Compound	Symmetry	System	Functional	Remark	Result
beta-Si3N4	#176	Ti at an interstitial site	HSE06 hybrid DFT	-	Ti–N nearest-neighbour bond length for charge +2 2.38 Å; Ti–N nearest-neighbour bond length for charge +1 2.43 Å; Ti–N nearest-neighbour bond length for charge 0 2.44 Å; Ti–N nearest-neighbour bond length for charge -1 2.47 Å; Ti–N nearest-neighbour bond length for charge -4 1.96 Å
anosovite-type Ta3N5	-	Ti at an interstitial site	HSE06 hybrid DFT	this charge state isn't settled	Ti–N nearest-neighbour bond length for charge +4 2.08 Å; Ti–N nearest-neighbour bond length for charge +3 2.21 Å; Ti–N nearest-neighbour bond length for charge +2 2.23 Å